Calculations on trigonal SSe5SnTi2 (space group P3m1) (same cell size and shape as Hf2SnSSe5) with HSE06+D3(BJ) yield a calculated VBM–CBM gap of 0.79 eV.
With rSCAN, we obtain for tetragonal Ca2Sb2SeSr2 (space group I4/mmm) (same cell size and shape as Sr2Ca2Sb2S) a calculated VBM–CBM gap of 1.07 eV.
Calculations on C10H8Br2F2Sb2Ni (space group P-1) with DFT-HSE06 (remark: doubtful) yield a calculated VBM–CBM gap of 0.31 eV.
With DFT-HSE06, we obtain for Tl2PdF3I (space group Amm2) (on the lattice of Cs2PdF3I) a calculated VBM–CBM gap of 2.16 eV.
With DFT-r2SCAN, we obtain for rhombohedral BGaZr2 (space group R-3m) ((11-20) biaxial strain, ε = +1%) a calculated VBM–CBM gap of 0.00 eV.
With DFT-HSE06, we obtain for monoclinic Ga2N5Sc3 (space group C2/m) ((010) biaxial strain, ε = +3%) a calculated VBM–CBM gap of 2.26 eV.
Calculations on Ag2Au6InSb (space group C2) with DFT-PBEsol yield a calculated VBM–CBM gap of 0.00 eV.
With PBEsol+DMFT, we obtain for hexagonal GePt3Si2Ti3 (space group P-6) a calculated VBM–CBM gap of 0.00 eV.
With rVV10, we obtain for triclinic C12H12N2Te2 (space group P-1) (uniaxial [001] strain of -1.5%) a calculated VBM–CBM gap of 1.12 eV.
With DFT-r2SCAN, we obtain for orthorhombic In5P3Sb2 (space group Imm2) a calculated VBM–CBM gap of 0.00 eV.
With DFT-HSE06, we obtain for tetragonal BaBiCaF (space group P4/nmm) a calculated VBM–CBM gap of 1.54 eV.
Calculations on monoclinic C14H10N2 (space group P2_1/c) (under 0.5 GPa) with B3PW91 yield a calculated VBM–CBM gap of 3.76 eV.